With LDA, we obtain for Mg-substituted polar orthorhombic Hf0.5Zr0.5O2 with Mg on 6.25% of cation sites and 3.12% of the O sites vacant to compensate it ((001)-oriented film at 0% epitaxial strain, biaxial, one Hf15Zr15Mg2O62 special quasirandom structure, uniform switching in which polar layers become spacers and vice versa) (remark: not checked against measurements) an energy barrier for polarization reversal of 40.9 meV per formula unit, an end-point energy difference of the switching path (final minus initial) at fixed dopant arrangement of 39.2 meV per formula unit and a ferroelectric polarization P_s along c, half of the total reversal 2P_s of 39.2 μC/cm2.
Calculations on NH2NH on I-precovered Mo(321) (5.4 I/nm²) (supercell area of 1.11 nm²) with optB88-vdW//rev-vdW-DF2 (remark: the same calculation in rev-vdW-DF2 missed its lab check on clean surfaces; the layer rearranges into a higher form than its reference, and a lower one may exist) yield a ΔE_form (ref. NH3(g) and H2(g)) of 0.54 eV and a weakening of adsorption relative to the clean surface (positive if weaker) of 0.90 eV.
With r²SCAN, we obtain for Mg at the Σ11 (332)[1-10] symmetric tilt grain boundary in fcc Cu (substituting for Cu 1.4 Å from the boundary plane, one solute atom per 1.20 nm²) (remark: this method missed its lab check) a solute binding energy relative to a substitutional site in bulk Cu, negative if bound of -0.05 eV.
Calculations on a Ga atom (neighbours O at 1.85, 1.87 and 1.87 Å; H at 1.61 Å; nearest metal Zn at 2.87 Å; 1.61 Å from the defect) at an O vacancy holding one H (charge +1; as H on metal; the missing O was bonded to 2 Ga and 2 Zn; nearest metals Zn at 1.7 Å, Ga at 1.9 Å, Ga at 2.3 Å, Zn at 2.4 Å and Ga at 3.4 Å) in amorphous In-Ga-Zn-O (In:Ga:Zn = 1:3:2) with HSE06 ΔSCF on r²SCAN geometries (remark: not checked against measurements; a learned potential made the glass; without the cell's charged background, about 0.2 eV higher per unit of positive charge) yield a XPS chemical shift ΔE_b of the Ga 2p level relative to its mean in the defect-free film of 0.24 eV.
Calculations on H2O* → OH* + H* on Rh(211) already carrying 2.8 × 10¹⁴ CH2CHCH2/cm² (supercell area of 1.07 nm²) with r²SCAN+rVV10//rev-vdW-DF2 (remark: not checked against measurements; the slab's lower magnetic state isn't used) yield a reaction energy with each species adsorbed separately of -0.32 eV.
Calculations on a Si dangling bond (backed by two O and one Si) with added OH near the interface of SiO2 on Si(111) (a-SiO2 side of interface 1, d = 1.4 Å) with r²SCAN (remark: one site in one model; this method missed its lab check) yield an O–H interatomic distance, q = 0 of 0.968 Å, a harmonic O-H bond-stretching frequency, q = 0 of 3684 cm-1, an anharmonic O-H stretch wavenumber, charge state 0 of 3478 cm-1, a harmonic vibrational frequency of the O-D stretch, charge 0 of 2682 cm-1 and a ν_anh(O-D), charge 0 of 2573 cm-1.
Calculations on a near-interface H_i at the GaN(0001)/Al2SiO5 interface (2.8 Angstrom into the amorphous Al2SiO5 layer from interface 2, the N-face (000-1) GaN/Al2SiO5 interface, +1 state bonded to 1 O, -1 state bonded to 1 Al, Fermi level at the top of the GaN valence band, against H2 molecules) with r²SCAN (remark: one site in one model; not converged with the cell's size; not checked against measurements) yield a ΔE_f, charge state -1 of 3.32 eV.
With rev-vdW-DF2, we obtain for SiH2CH3 adsorbed on Ni/Si-terminated NiSi(111) precovered with 1.9 Me-amd per nm² (1.54 nm² cell, Me-amd: N,N'-dimethylacetamidinate) (remark: the layer rearranges into a higher form than its reference, and a lower one may exist; the search may have missed a lower arrangement of the layer) a Bader net charge Q_ads of -0.08 e, a change in work function due to adsorption of -0.36 eV and a highest unscaled harmonic adsorbate frequency ω_max of 3002 cm-1.
With PBEsol ΔSCF on r²SCAN geometries, we obtain for the Ga_Al–Si_Al complex in wurtzite AlN [P63mc] (charge +1, atom: N with 1 Si at 1.77 Å, 2 Al at 1.93 to 1.94 Å and 1 Ga at 2.00 Å, 1.8 Å from the defect) (remark: such values missed their lab check) a N 1s XPS chemical shift relative to the defect-free host of 1.20 eV.
With HSE06 on r²SCAN geometries, we obtain for an O atom (bonded to 2 Ga and 1 Zn at 1.82 to 2.00 Å) in gallium zinc oxide (amorphous, 1 Ga per 2 Zn) (pristine structure from quench run 5) (remark: such values missed their lab check; a learned potential made the glass) a ¹⁷O quadrupolar coupling constant C_Q of 5.67 MHz.
With finite-field PBEsol, we obtain for those unreacted N-H bonds that were held in place (5 per cell) around the step N-H* + MoO2Cl2 → N-MoO2Cl* + HCl on TiN(111) with a full layer of NH in place of the next N layer (0.9 nm² surface cell) (remark: not checked against measurements; an idealized termination; each bond is taken as a local mode) a total IR intensity of their stretching modes before the reaction step (electric field normal to the surface) of 4 km/mol.
Calculations on an O vacancy near the interface of HfO2 on Ge(001) (1.1 Å into the amorphous HfO2 from interface 2, the lower (001) face of Ge against HfO2, at a site bonded to 1 Ge + 1 Hf) with HSE06 (remark: one site in one model; one charge is only metastable; includes a wider rearrangement of the stack; a nearby site is lower; a lower state of another sort isn't counted; not converged with the cell's size; this method missed its lab check; includes rebonding) yield a mass-weighted displacement ΔQ between charge states 0 and -2 of 36.3 amu^½ Å.
Calculations on the C_O–W_In complex in bixbyite In2O3 [Ia-3] (charge +1, on the In site with 6 O at 2.13 to 2.23 Å, atom: O with 1 W at 1.94 Å and 3 In at 2.26 to 2.39 Å, 1.9 Å from the defect) with HSE06 ΔSCF on r²SCAN geometries (remark: such values missed their lab check) yield an O 1s XPS chemical shift relative to the defect-free host of 0.95 eV.
Calculations on Al on Si's site at the 90° Shockley partial in Si [Fd-3m] (Burgers vector 1/6⟨112⟩, line along ⟨110⟩, glide plane (111), core structure: glide set, with the single-period reconstruction, one defect per 15.4 Å of line) with r²SCAN (remark: this method missed its lab check) yield a defect–dislocation interaction energy, attraction counted as positive, Fermi energy 0.08 eV above the valence band edge of 0.47 eV and a defect–dislocation interaction energy, attraction counted as positive, Fermi energy 0.59 eV above the valence band edge of 0.47 eV.
Calculations on an O atom (bonded to 4 Zn; 3.43 Å from the defect) at an O vacancy with one H 2.8 Å away (charge -1; as H on metal; the missing O was bonded to 2 Ga and 1 Zn; the metals nearest to the vacant site are Ga at 1.5 Å, Zn at 1.9 Å, Ga at 2.1 Å, Zn at 3.3 Å and Ga at 3.4 Å) in gallium zinc oxide (amorphous, 1 Ga per 1 Zn) with LAK on r²SCAN geometries (remark: such values missed their lab check; a learned potential made the glass; metals trap two of the electrons) yield a ¹⁷O quadrupolar coupling constant C_Q of 1.90 MHz.
Calculations on Ta migration by the vacancy mechanism in NbC [Fm-3m] (on Nb's site, paired with a vacancy of Nb) with optB86b-vdW on r²SCAN geometries (remark: the same calculation in r2SCAN missed its lab check) yield a diffusion activation energy at constant vacancy concentration of 5.30 eV.